Calculations on bis(ethylbenzene)molybdenum adsorbed on a full inhibitor layer of (dimethylamino)trimethylsilane (bound by SiMe3(NMe2) + H* → SiC3H9* + C2H7N; 2.8 per nm²), less one molecule per cell, on amorphous SiO2 with 4.1 OH per nm² (1.45 nm² cell) with r2SCAN+rVV10 (remark: not checked against measurements; one patch of a glass that a learned potential made; the slab has a lower form) yield an adsorption energy for molecular (undissociated) adsorption, negative if favourable of -0.87 eV.
With optB88-vdW//r2SCAN+rVV10, we obtain for bis(dimethylamino)dimethylsilane adsorbed on β-Si3N4(0001) with 6.0 OH and 6.0 NH per nm² (1.50 nm² cell) (remark: not checked against measurements; the slab has a lower form) an adsorption energy for molecular (undissociated) adsorption, negative if favourable of -1.14 eV.
Calculations on MoO2Cl2 adsorbed on a full inhibitor layer of pyridine (bound by pyridine → C5H4N* + ½ H2; 4.7 per nm²) on W(110) (clean surface) (cell footprint 1.48 nm²) with r2SCAN+rVV10 (remark: not checked against measurements; it binds more strongly between the inhibitors; the adsorbed precursor is ionized, so this holds only at about one per cell) yield an adsorption energy for molecular (undissociated) adsorption, negative if favourable of -1.01 eV.
With r2SCAN+rVV10, we obtain for (dimethylamino)trimethylsilane adsorbed on O-precovered Ru(0001) (θ = 0.25 ML, hcp hollows, 2×2 structure) (cell footprint 1.01 nm²) (remark: not checked against measurements) an adsorption energy for molecular (undissociated) adsorption, negative if favourable of -1.21 eV.